Calculated properties

[r2SCAN+rVV10] one molecule of NO on freestanding holey graphene with one carbon hexagon removed and the 6 C atoms bordering the hole exchanged for N, at the vdW adsorption minimum: distance of its centre of mass from the sheet's mid-plane = 0.77 Å, lateral distance of its centre of mass from the defect's centre = 0.01 Å, angle between the line from the molecule's N to its O and the normal that points away from the sheet = 1 degrees, Bader charge of the molecule = 0.34 e, shortest distance from the molecule's N to the sheet's N = 2.84 Å, N-O bond length in the molecule = 1.124 Å